compound & space group & experimental value & functional & remark & result \\
\hline
monoclinic KTaSe3 & P2_1/c, No. 14 & - & hybrid DFT (HSE06) & - & calculated smallest direct band-gap energy E_g,dir 0.57 eV \\
monoclinic PdIn2Se4 & C2/m, No. 12 & - & hybrid DFT (HSE06) & - & calculated smallest direct band-gap energy E_g,dir 1.55 eV \\
cubic ordered Cs0.5Li0.5F & Fd-3m, No. 227 & - & hybrid DFT (HSE06) & - & calculated smallest direct band-gap energy E_g,dir 7.80 eV; volumetric mass density 4.07 g/cm3; E_compound − E_competing phases 102 meV/atom \\
monoclinic Ag2CuPtO4 & P2/m, No. 10 & - & DFT (r2SCAN) & - & calculated smallest direct band-gap energy E_g,dir 0.80 eV \\
monoclinic PrSI & P2_1/c, No. 14 & - & DFT-PBE & 4f levels left out & calculated smallest direct band-gap energy E_g,dir 2.25 eV \\
rhombohedral YFeO2 & R-3m, No. 166 & - & DFT (r2SCAN) & - & calculated smallest direct band-gap energy E_g,dir 0.37 eV \\
orthorhombic tin(II) sulfide & Ama2, No. 40 & SnS (α, orthorhombic): smallest direct gap = 1.3 eV & hybrid DFT (HSE06) & - & calculated smallest direct band-gap energy E_g,dir 1.14 eV \\
cubic LaRhTe & F-43m, No. 216 & - & hybrid DFT (HSE06) & - & calculated smallest direct band-gap energy E_g,dir 1.52 eV \\
Ba3Cd2O3S2 & R3m & - & hybrid DFT (HSE06) & - & calculated smallest direct band-gap energy E_g,dir 3.21 eV \\
monoclinic magnesium dicarbide & C2/c, No. 15 & - & hybrid DFT (HSE06) & - & calculated smallest direct band-gap energy E_g,dir 4.81 eV \\
trigonal Li3Mg3As2P & P3m1, No. 156 & - & hybrid DFT (HSE06) & - & calculated smallest direct band-gap energy E_g,dir 2.69 eV \\
tetragonal VAsO4 & I4_1md, No. 109 & - & hybrid DFT (HSE06) & - & calculated smallest direct band-gap energy E_g,dir 1.67 eV; volumetric mass density 5.43 g/cm3 \\
monoclinic Bi3Se4Br & C2/m, No. 12 & - & hybrid DFT (HSE06) & - & calculated smallest direct band-gap energy E_g,dir 1.60 eV \\
orthorhombic ordered Rb0.6Na0.4H & Immm, No. 71 & - & hybrid DFT (HSE06) & - & calculated smallest direct band-gap energy E_g,dir 3.63 eV \\
MgSiO2(OH)2 & Pm & MgSiO2(OH)2 (phase H, Pnnm): density = 3.466 g/cm³ & HSE06+D3 & - & calculated smallest direct band-gap energy E_g,dir 7.29 eV; volumetric mass density 3.49 g/cm3; E_compound − E_competing phases 109 meV/atom \\
rhombohedral Lu2CdSnO6 & R3, No. 146 & - & r2SCANh & - & calculated smallest direct band-gap energy E_g,dir 4.23 eV; volumetric mass density 8.62 g/cm3 \\
tetragonal Li3VS4 & I-42m, No. 121 & - & DFT (r2SCAN) & - & calculated smallest direct band-gap energy E_g,dir 2.02 eV \\
monoclinic BaLaMgSbO6 & P2_1/m, No. 11 & - & hybrid DFT (HSE06) & - & calculated smallest direct band-gap energy E_g,dir 5.34 eV \\
orthorhombic Rb10Li4Fe5O20 & Cmc2_1, No. 36 & - & r2SCAN+U & - & calculated smallest direct band-gap energy E_g,dir 0.69 eV \\
Na2AgF4 & P21/c & - & DFT (r2SCAN) & - & calculated smallest direct band-gap energy E_g,dir 1.40 eV \\
monoclinic Zr2SiO6 & C2/c, No. 15 & - & DFT (r2SCAN) & - & calculated smallest direct band-gap energy E_g,dir 4.65 eV \\
monoclinic NaCrF3 & Cc, No. 9 & - & hybrid DFT (HSE06) & - & calculated smallest direct band-gap energy E_g,dir 3.49 eV \\
claudetite II (diarsenic trioxide) & - & band gap = 4.0 eV (monoclinic), density = 4020 kg/m³ (monoclinic (claudetite II)) & HSE06+D3 & - & calculated smallest direct band-gap energy E_g,dir 4.74 eV; volumetric mass density 4.13 g/cm3; E_compound − E_competing phases -108 meV/atom \\
trigonal CsAg3S2 & P-3m1, No. 164 & - & hybrid DFT (HSE06) & - & calculated smallest direct band-gap energy E_g,dir 3.29 eV \\